DFT results

r2SCAN+D4 predicts that CsNC(010) [Amm2, #38] (film thickness 11.5 Å) has an E_surf of 0.18 J m⁻².
MS2 gives wurtzite cadmium telluride(10-10) [P6_3mc, #186] (film thickness 15.8 Å) an ionisation energy of 5.38 eV. Experimentally, CdTe (F-43m) has an ionisation energy of 5.7 eV.
PBE+D3(BJ) gives a neutral Se-on-Sn antisite in ZrSnS3Se [P3m1] (24-atom cell, from the pure elements) an E_form of 1.77 eV.
RPBE gives LiBC5(010) [Amm2, #38] (film thickness 7.6 Å) a calculated minimum vertical band gap of 1.615 eV.
DFT (LDA) predicts that Nb-site Ti (next to 3 C and 3 N) in Nb5C2N3 [P-6m2, #187] (20% Ti doping) has a density of states N(E) averaged over approximately EF ± 0.4 eV of 0.482 states/eV per atom, a total magnetic moment per cell of 0.006 μB and a largest on-site spin moment of 0.003 μB.
Tersoff (force field) predicts that ordered Si0.75Ge0.25 [P-4m2, #115] has a cell volume per atom of 20.6 Å^3/atom.
DFT-PBE gives wurtzite zinc sulfide (remark: doubtful: it includes the strain energy of another functional's geometry) a formation energy from the elements of -0.79 eV/atom. Measurements on ZnS (sphalerite, F-43m) find a formation enthalpy of -202.9 kJ/mol (298 K).
PW91 predicts that ScInO3 [R3c, #161] has a formation energy from the elements of -2.61 eV/atom.
DFT (r2SCAN) gives alpha-NbPd3 a density of states N(E) averaged over approximately EF ± 0.4 eV of 0.464 states/eV per atom.
DFT-PBEsol predicts that Ru2FeSi(110) [Fm-3m, #225] (film thickness 4.2 Å) has a work function φ of 4.73 eV.
DFT-PBE gives HfSnS4 [Imma, #74] (remark: doubtful) a hole effective mass (harmonic mean over directions) of 0.475 mₑ.
MS2 gives SiGe5N8 [R-3m] (remark: doubtful: it includes the strain energy of another functional's geometry) a formation energy from the elements of -0.19 eV/atom.